First-principles data

An Er-on-Al substitution in rhombohedral perovskite LaAlO3 was studied in DD-RSH-CAM, where its zero-phonon line (ZPL) for electron capture at q = +1 equals 5.32 eV, its structural relaxation energy after a defect of charge +1 captures an electron equals 1.45 eV, its avg. phonon energy (e⁻ capture at q = +1) equals 63 meV, its lower bound on the Huang–Rhys factor S for electron capture in charge state +1 equals 23.2, its classical barrier height E_b for radiationless electron capture at defect charge +1 equals 2.57 eV and its photoluminescence peak energy for radiative recombination of a conduction-band electron with the defect in charge state +1 equals 3.86 eV.
Within r²SCAN with HSE06 band edges, a H-on-F substitution in orthorhombic YF3 (site 8d, coordination Y ×3, F ×8, d_avg = 2.55 Å) (remark: the carriers may be the host's own; a charge may not be stable) is found to have a zero-phonon line (ZPL) for hole capture at q = -1 of 9.42 eV, a relaxation energy for hole capture in charge state -1 of 1.67 eV, a mean energy of the phonons coupled to hole capture by a centre of charge -1 of 51 meV, a lower bound on the Huang–Rhys factor S for hole capture in charge state -1 of 32.9, a ΔE_b (classical, nonradiative hole capture, q = -1) of 8.99 eV and a FWHM at 300 K of the luminescence from hole capture by a centre of charge -1 of 0.79 eV.
Within r²SCAN with HSE06 band edges, Ta on Ge's site in diamond-cubic Ge (space group Fd-3m) (remark: an unsure finite-size correction; this method missed its lab check on levels) is found to have a zero-phonon line (ZPL) for electron capture at q = 0 of 0.45 eV.
A Si-on-S substitution in cubic ZnS was studied in DD-RSH-CAM, where its zero-phonon line (ZPL) for hole capture at q = -1 equals 2.36 eV, its relaxation energy for hole capture in charge state -1 equals 0.51 eV, its mean energy of the phonons coupled to hole capture by a centre of charge -1 equals 26 meV, its lower bound on the Huang–Rhys factor S for hole capture in charge state -1 equals 19.6, its ΔE_b (classical, nonradiative hole capture, q = -1) equals 1.69 eV and its E_em (radiative h⁺ capture, initial charge -1) equals 1.85 eV.
Within r²SCAN with HSE06 band edges, an In-on-La substitution in A-La2O3 is found to have a zero-phonon line (ZPL) for hole capture at q = -2 of 3.52 eV, a relaxation energy for hole capture in charge state -2 of 1.26 eV, a mean energy of the phonons coupled to hole capture by a centre of charge -2 of 42 meV, a lower bound on the Huang–Rhys factor S for hole capture in charge state -2 of 30.3, a ΔE_b (classical, nonradiative hole capture, q = -2) of 1.01 eV and a FWHM at 300 K of the luminescence from hole capture by a centre of charge -2 of 0.66 eV.
A Co-on-Hf substitution in ordered Hf0.5Zr0.5O2 (space group No. 65) was studied in r²SCAN with HSE06 band edges (remark: this method missed its lab check on levels), where its zero-phonon line (ZPL) for electron capture at q = -1 equals 3.22 eV, its structural relaxation energy after a defect of charge -1 captures an electron equals 0.81 eV, its avg. phonon energy (e⁻ capture at q = -1) equals 74 meV, its lower bound on the Huang–Rhys factor S for electron capture in charge state -1 equals 11.0, its classical barrier height E_b for radiationless electron capture at defect charge -1 equals 1.79 eV and its emission bandwidth at 300 K for electron capture by a center of charge -1 equals 0.61 eV.
A Bi-on-Al substitution in ordered Ga0.125Al0.875N (space group No. 8) (ordered alloy, Wyckoff position 4b, coordinated by 4 N at an average distance of 1.89 Å) was studied in r²SCAN with HSE06 band edges, where its zero-phonon line (ZPL) for electron capture at q = +1 equals 2.64 eV, its structural relaxation energy after a defect of charge +1 captures an electron equals 0.63 eV, its avg. phonon energy (e⁻ capture at q = +1) equals 83 meV, its lower bound on the Huang–Rhys factor S for electron capture in charge state +1 equals 7.6, its classical barrier height E_b for radiationless electron capture at defect charge +1 equals 1.62 eV and its emission bandwidth at 300 K for electron capture by a center of charge +1 equals 0.56 eV.
Cr on Al's site in InAl3P4 (space group P-43m) (an ordered alloy) was studied in DD-RSH-CAM (remark: this method missed its lab check on levels), where its zero-phonon line (ZPL) for electron capture at q = 0 equals 1.50 eV, its structural relaxation energy after a defect of charge 0 captures an electron equals 0.25 eV, its avg. phonon energy (e⁻ capture at q = 0) equals 39 meV, its lower bound on the Huang–Rhys factor S for electron capture in charge state 0 equals 6.5, its classical barrier height E_b for radiationless electron capture at defect charge 0 equals 1.55 eV and its photoluminescence peak energy for radiative recombination of a conduction-band electron with the defect in charge state 0 equals 1.25 eV.
A Pb-on-Li substitution in LiNbO3-type LiTaO3 was studied in r²SCAN with HSE06 band edges, where its zero-phonon line (ZPL) for electron capture at q = +3 equals 2.73 eV, its structural relaxation energy after a defect of charge +3 captures an electron equals 1.30 eV, its avg. phonon energy (e⁻ capture at q = +3) equals 65 meV, its lower bound on the Huang–Rhys factor S for electron capture in charge state +3 equals 19.9, its classical barrier height E_b for radiationless electron capture at defect charge +3 equals 0.39 eV and its emission bandwidth at 300 K for electron capture by a center of charge +3 equals 0.74 eV.
A Fe-on-Ti substitution in ordered PbZr0.5Ti0.5O3 (space group No. 160) was studied in DD-RSH-CAM (remark: a charge may not be stable; this method missed its lab check on levels), where its zero-phonon line (ZPL) for electron capture at q = 0 equals 3.99 eV, its structural relaxation energy after a defect of charge 0 captures an electron equals 1.25 eV, its avg. phonon energy (e⁻ capture at q = 0) equals 41 meV, its classical barrier height E_b for radiationless electron capture at defect charge 0 equals 1.51 eV, its photoluminescence peak energy for radiative recombination of a conduction-band electron with the defect in charge state 0 equals 2.75 eV and its emission bandwidth at 300 K for electron capture by a center of charge 0 equals 0.66 eV.
Within DFT-HSE06, a Cu-on-Hf substitution in hafnon (HfSiO4) (remark: this method missed its lab check on levels) is found to have a zero-phonon line (ZPL) for hole capture at q = -3 of 5.31 eV, a relaxation energy for hole capture in charge state -3 of 0.96 eV, a mean energy of the phonons coupled to hole capture by a centre of charge -3 of 79 meV, a lower bound on the Huang–Rhys factor S for hole capture in charge state -3 of 12.2, a ΔE_b (classical, nonradiative hole capture, q = -3) of 4.90 eV and an E_em (radiative h⁺ capture, initial charge -3) of 4.35 eV.
Within r²SCAN with HSE06 band edges, a Sr-on-Al substitution in ordered Ga0.875Al0.125As (space group No. 216) (ordered phase of the alloy) (remark: this method missed its lab check on levels) is found to have a zero-phonon line (ZPL) for electron capture at q = 0 of 0.98 eV, a structural relaxation energy after a defect of charge 0 captures an electron of 0.24 eV, an avg. phonon energy (e⁻ capture at q = 0) of 18 meV, a lower bound on the Huang–Rhys factor S for electron capture in charge state 0 of 13.4, a classical barrier height E_b for radiationless electron capture at defect charge 0 of 0.58 eV and an emission bandwidth at 300 K for electron capture by a center of charge 0 of 0.27 eV.
Within r²SCAN+rVV10 with HSE06 band edges, Sr on As's site in monoclinic As2Se3 (space group P21/c) (on the 4e site with 3 Se neighbours at a mean 2.42 Å) (remark: this method missed its lab check on levels) is found to have a zero-phonon line (ZPL) for electron capture at q = 0 of 1.41 eV, a structural relaxation energy after a defect of charge 0 captures an electron of 0.71 eV, an avg. phonon energy (e⁻ capture at q = 0) of 14 meV, a lower bound on the Huang–Rhys factor S for electron capture in charge state 0 of 52.2, a classical barrier height E_b for radiationless electron capture at defect charge 0 of 0.17 eV and an emission bandwidth at 300 K for electron capture by a center of charge 0 of 0.46 eV.
A Br-on-O substitution in O3 W1 (space group No. 14) (4e site, 2-fold W coordination, ⟨d⟩ = 1.97 Å) was studied in r²SCAN with HSE06 band edges (remark: a charge may not be stable; this method missed its lab check on levels), where its zero-phonon line (ZPL) for hole capture at q = +2 equals 1.82 eV.
Interstitial N in rhombohedral BaTiO3 (space group R3m) was studied in DD-RSH-CAM (remark: a lower state may be missing; a charge may not be stable; this method missed its lab check on levels), where its zero-phonon line (ZPL) for hole capture at q = +1 equals 2.65 eV and its relaxation energy for hole capture in charge state +1 equals 2.64 eV.
Within r²SCAN+rVV10 with HSE06 band edges, a Sn-on-Sb substitution in ordered AlSb0.75As0.25 (space group No. 215) (ordered phase of the alloy) (remark: not converged with the cell's size; this method missed its lab check on levels) is found to have a zero-phonon line (ZPL) for electron capture at q = 0 of 0.94 eV, a structural relaxation energy after a defect of charge 0 captures an electron of 0.15 eV, an avg. phonon energy (e⁻ capture at q = 0) of 32 meV, a lower bound on the Huang–Rhys factor S for electron capture in charge state 0 of 4.7, a classical barrier height E_b for radiationless electron capture at defect charge 0 of 1.01 eV and an emission bandwidth at 300 K for electron capture by a center of charge 0 of 0.22 eV.